crystal & symmetry & system & theory & remark & result \\
\hline
In2TeS & R-3m & - & SevenNet-0 (machine-learned potential) & - & formation energy per atom -0.3 eV per atom \\
Nb5HfCN5 & P3m1 & at 4 gigapascals & TPSS & - & density of states N(E) averaged over approximately EF ± 0.4 eV 0.399 states/eV per atom \\
L12 SnPt3 & Pm-3m & - & PET-OMat-S (machine-learned potential) & - & lowest q = 0 optical phonon frequency ν_opt (minus sign if imaginary) 80.48 cm⁻¹ \\
GeBiSbTe4 & - & atomically thin sheet, +3% uniaxial strain along the shortest lattice vector & PET-MAD-S 1.6 (machine-learned potential) & - & E_strain 4.392 meV/atom; 2D uniaxial stress σ (positive in tension) 2.034 N/m \\
AlInCu2O4 & P2/m & - & LDA & - & calculated lowest direct band-gap energy E_dir 1.156 eV \\
GaAl4As5 & Imm2 & - & HSE06@PBE & - & calculated lowest direct band-gap energy E_dir 2.141 eV \\
MgGeN2 & R3m & (0001) in-plane biaxial strain of -0.8% & PBEsol & without LO-TO splitting & top zone-centre optical mode 829 cm⁻¹ \\
WSe2 & - & sheet & PBEsol & without LO-TO splitting & top zone-centre optical mode 309 cm⁻¹ \\
VLiNaO2 & Cm & uniaxial ε_[010] = +1.5%, ε⊥ = 0 & PBE & - & mean nearest-neighbour distance 2.079 Å; shortest center-to-vertex distance in the Li coordination polyhedron 1.978 Å; d_max from Li to its first coordination shell 1.994 Å \\
ScZnInO4 & R3m & -2.4% uniaxial strain along [11-20], other dimensions held & PBEsol & - & calculated lowest direct band-gap energy E_dir 1.849 eV \\
NiPt3GeSi3 & Pm & at 16 gigapascals & PBEsol & - & d_max from Pt to its first coordination shell 2.820 Å; volume change -7.021 % \\
PbNa2SiO4 & Pmmm & - & r2SCAN & doubtful: it includes the strain energy of another functional's geometry & formation energy per atom -1.6 eV per atom \\